Nb at the Σ11 symmetric tilt grain boundary of bcc Mo with boundary plane (113) and tilt axis [1-10], on a Mo site at a distance of 1.7 Å from the grain boundary plane, 1 solute atom per 0.99 nm² of boundary | r2SCAN (remark: this method missed its lab check) | segregation energy relative to a substitutional site in bulk Mo (negative = favorable segregation): 0.04 eV